Computed values

rhombohedral HfSeHBr (R3m), atomically thin sheet, 1L | r2SCAN+SOC | electron band mass: 1.76 m_e